At the dielectric-dependent range-separated hybrid r²SCAN level, substitutional Cu on the Pt site in freestanding 1T-PtSe2 monolayer (remark: such values missed their lab check) shows a (1+/0) defect level above the top of the valence band of 0.26 eV, a (1+/0) defect level below the bottom of the conduction band of 2.21 eV, a charge-state transition energy E(+1/0) on the absolute vacuum scale of -6.18 eV, a (0/1−) defect level above the top of the valence band of 1.35 eV, a (0/1−) defect level below the bottom of the conduction band of 1.13 eV and a charge-state transition energy E(0/-1) on the absolute vacuum scale of -5.10 eV.
According to HISS, Os on Si's site in beta-Si3N4 (space group P63/m) (net spin 0 μB at charge -2 and 1 μB at charge -3) (remark: one charge is never the lowest (negative U); the spin is unsure; this method missed its lab check) has a (2−/3−) defect level above the top of the valence band of 4.67 eV and a (2−/3−) defect level below the bottom of the conduction band of 1.96 eV.